We ran DFT (r2SCAN) on Li3LaSb2 in #164 and found that its bulk elastic modulus is 43 GPa.